Simulation summary

[HSE06+D3] SnCs2Se3 (space group C2/m): theoretical direct band gap = 2.88 eV, theoretical electronic band gap Eg with SOC included = 2.81 eV, crystallographic density Dx = 4.54 g/cm³, decomposition energy (negative if stable) = -25 meV per atom
[HSE] sodium metaphosphate (NaPO3) (space group P-1): theoretical band gap = 7.18 eV
[r²SCAN] Nb5Sr2O9 (space group P4/mmm), (001) facet (remark: on the Sr side of (001), next to Nb): r2SCAN dissociative adsorption energy of H2 (adjacent fragments) = -2.07 eV
[r2SCAN+rVV10] Bi2Ca3Te6 (space group R-3m): theoretical minimum vertical gap of the isolated monolayer minus its band gap = 0.03 eV, IP of the freestanding monolayer = 5.79 eV, vacuum level offset ΔE_vac between the two sides of an isolated layer = 0.00 eV, theoretical bulk-to-monolayer band-gap widening = 0.58 eV, areal magnetization of an isolated monolayer = 0 μB per nm²
[r2SCAN+rVV10] Ni2V4O9 (space group Cc), (11-1) surface: surface energy γ = 1.58 J/m²
[RPBE] Pd5Ag2Bi (space group I4/mmm), (114) surface: H adsorption energy (RPBE) = -0.418 eV, E_ads of CO (RPBE) = -1.43 eV, H adsorption energy minus CO adsorption energy (RPBE) = 1.01 eV
[r2SCAN+rVV10] ZnHf (space group Pm-3m): bulk modulus = 130 GPa
[r²SCAN] Zn12Mg4TeS15 (space group R3m): crystallographic density Dx = 3.72 g/cm³, decomposition energy (negative if stable) = 34 meV per atom, cohesive energy Ec = 3.30 eV atom⁻¹